When Li2MnPtO4 (space group P2/c) is calculated with PBE+U, the formation energy is -1.76 eV per atom.
When V2CN (space group P4/mmm) (biaxially strained by -0.8% in the (110) plane) is calculated with PBE, the softest optical mode frequency at q = 0 (negative if unstable) is 191.4 1/cm.
We ran PBE on AgCuAl (space group P3m1) (remark: doubtful: the k-mesh, or the interpolation on it, may be too coarse) and found that its DOS near EF (about ±0.2 eV) is 0.296 states/eV per atom.
When Al2SeS (space group R3m) is calculated with PET-OMat-S+D3(BJ) (machine-learned potential), the bulk modulus K is 31 GPa.
We ran HSE06 on CuAgCr2Ti2S8 (space group Imm2) (+3% uniaxial strain along [100], other dimensions held) and found that its calculated Eg is 0.65 eV.
When HfB2 (space group P6/mmm) (at the lattice parameters of AlB2) is calculated with r2SCAN, the DOS near EF (about ±0.2 eV) is 0.085 states/eV per atom, the Hill shear modulus is 375.4 GPa, the Young's modulus (Voigt–Reuss–Hill average) is 886.5 GPa, the elastic modulus C11 is 955.4 GPa, the elastic modulus C12 is 157.3 GPa and the elastic modulus C13 is 291.8 GPa. In experiments on unstrained HfB2 (AlB2 type, P6/mmm), the Young's modulus is 500 GPa. In experiments on unstrained HfB2 (hexagonal, P6/mmm), the shear modulus is 236 GPa (average shear modulus).
When ReMoO6 (space group P4/mmm) (at 7.5 gigapascals) is calculated with vdW-DF-cx, the DOS near EF (about ±0.2 eV) is 0.154 states/eV per atom.
When WMoN2 (space group P3m1) is calculated with PBEsol, the DOS near EF (about ±0.2 eV) is 0.355 states/eV per atom.
When Si2GeSn (space group R3m) is calculated with PBE, the softest optical mode frequency at q = 0 (negative if unstable) is 73.57 1/cm.
When GeZr2O6 (space group C2) is calculated with PBE, the Debye temperature from elastic constants is 222.8 K.
When Sn2GePb5 (space group P3m1) (+0.75% [0001] uniaxial strain) is calculated with PBEsol, the DOS near EF (about ±0.4 eV) is 0.315 states/eV per atom, the E(ε) − E(0) is 0.333 meV atom⁻¹ and the axial stress under uniaxial loading (tensile positive) is 0.222 GPa.
When RuCo2NiSi8 (space group C2/m) (+1% biaxial strain in (010), no Poisson relaxation) is calculated with SevenNet-0 (machine-learned potential), the E(ε) − E(0) is 2.745 meV atom⁻¹ and the average in-plane normal stress (+ tensile, − compressive) is 3.160 GPa.
When SnC (space group P6_3mc) (-0.8% [1-100] uniaxial strain) is calculated with HSE06@PBE, the calculated Eg is 1.68 eV.
We ran LDA on Mg3CdO4 (space group Cm) and found that its mean atomic volume is 12.0 Å3/atom.
When HfTiNb2C2N2 (space group P3m1) (+2% uniaxial strain along [11-20]) is calculated with LDA, the DOS near EF (about ±0.2 eV) is 0.222 states/eV per atom, the E(ε) − E(0) is 6.168 meV atom⁻¹ and the axial stress under uniaxial loading (tensile positive) is 9.496 GPa.
When HfTi2 (space group C2/m) (-2.4% [001] uniaxial strain) is calculated with r2SCAN, the DOS near EF (about ±0.2 eV) is 0.965 states/eV per atom, the E(ε) − E(0) is 4.791 meV atom⁻¹ and the axial stress under uniaxial loading (tensile positive) is -3.187 GPa.
We ran PET-OMat-S (machine-learned potential) on PtPd2NiGe4 (space group Pm) and found that its softest optical mode frequency at q = 0 (negative if unstable) is 69.61 1/cm.
We ran PET-OMat-S (machine-learned potential) on Au5Ag6In3 (space group P3m1) and found that its formation energy is 0.00 eV per atom.
When Ba2ZrSnO6 (space group P4/mmm) is calculated with WC (remark: doubtful), the harmonic mean of the directional hole effective masses is 1.137 m_e.
When ZrHfO4 (space group P2_1/m) (at 6 gigapascals) is calculated with MS2, the calculated Eg is 4.57 eV.
When CoCu (space group Pmm2) (biaxially strained by +0.75% in the (001) plane) is calculated with PET-OMat-S (machine-learned potential), the mean atomic volume is 11.4 Å3/atom.
We ran GLLB-SC on Sr2SnTiO6 (space group P4/mmm) and found that its calculated Eg is 4.05 eV.
When γ-MoC (space group P-6m2) (at 9 GPa) is calculated with PET-OMat-S (machine-learned potential) (remark: without LO-TO splitting), the ω_max(Γ) is 609 1/cm.
When Sc4YN5 (space group I4/mmm) is calculated with PET-MAD-S 1.6+D3(BJ) (machine-learned potential), the bulk modulus K is 185 GPa.